With DFT (r2SCAN), we obtain for a neutral Nb vacancy (site 1 of 2) in TaNb2MoCo12 in I4mm (32-atom cell) a spin polarization near the Fermi level of -63.21 %, a total magnetization of the cell of 17.65 μ_B and a maximum site-projected spin moment of 1.325 μ_B.

Calculations on a neutral Al vacancy in AlAs2Ga2N in Cm (periodic cell with 36 atoms) with DFT-PBEsol yield a mean density of states in a window of roughly ±0.4 eV centred on E_F of 0.212 states/eV per atom.

Calculations on the (110) surface of CaRhZn in Pnma (11.1 Å film) with DFT-PBEsol yield a mean density of states in a window of roughly ±0.2 eV centred on E_F of 0.461 states/eV per atom.

With r²SCAN+rVV10, we obtain for a B atom occupying a Be lattice site in BeCN2 in I-42d (1 out of 12) an energy of substitution of 3.92 eV.

Calculations on Au4Cu4Sn in I4/m with vdW-DF2 yield a mean density of states in a window of roughly ±0.2 eV centred on E_F of 0.296 states/eV per atom.

With r²SCAN0, we obtain for Ga2RaSe6Si in P1 a theoretical max. energy gap near E_F of 4.299 eV and a theoretical HOMO-LUMO energy gap ΔE_HL of 4.299 eV.

With PET-OMat-S (machine-learned potential), we obtain for a neutral Au vacancy (next to 6 Au and 8 Sc) in Au3GeSc4 in R-3m (32-atom supercell, elemental reference states) a formation energy of 2.09 eV.

Calculations on the ordered Hf1.5Zr0.5Rh(110) surface in P4/mmm (t_film = 9.2 Å) with DFT-PBEsol yield a mean density of states in a window of roughly ±0.2 eV centred on E_F of 0.783 states/eV per atom.

With PET-OMAD-S+D3(BJ) (machine-learned potential), we obtain for SnSbSe3 in R-3 a cell volume per atom of 25.5 Å^3/atom.

With DFT (r2SCAN), we obtain for a neutral Ge vacancy (site 7 of 11) in Sn3Ge11 in R3m (42-atom cell) an average nearest-neighbor outward relaxation at the defect site of -0.440 Å and a largest displacement of a host atom of 0.444 Å.

With MN15-L, we obtain for a Sn atom occupying an Al lattice site in AlCr3Nb2 in R-3m (1 out of 4) a mean density of states in a window of roughly ±0.4 eV centred on E_F of 0.605 states/eV per atom.

Calculations on the C2Ta3(0001) surface in R-3c (t_film = 9.9 Å) with DFT-PBEsol yield a mean density of states in a window of roughly ±0.2 eV centred on E_F of 0.605 states/eV per atom.

Calculations on Ni5Si2 in Cccm with DFT-PBEsol yield a mean density of states in a window of roughly ±0.4 eV centred on E_F of 0.606 states/eV per atom, a Hill-averaged shear modulus G_H of 52.03 GPa, a Hill-averaged Young's modulus of 144.8 GPa, an isotropic Poisson ratio (VRH) of 0.391, a longitudinal wave speed c_L in a polycrystal of 6.152 km/s and a v_t (polycrystal) of 2.600 km/s.

With SG4, we obtain for the Ga2OTi6(111) surface in Fm-3m (t_film = 4.6 Å) (remark: doubtful: it includes the strain energy of another functional's geometry) a surface energy σ of 2.35 J/m^2.

Calculations on the HfNi2Te3(001) surface in C2/m (t_film = 7.1 Å) with DFT-PBEsol yield a surface energy σ of 0.48 J/m^2.

With MACE-MPA-0 (machine-learned potential), we obtain for Mg7P2Sc7Se12 in P1 (well-separated dopants) a pair association energy (negative favors association) of 0.180 eV.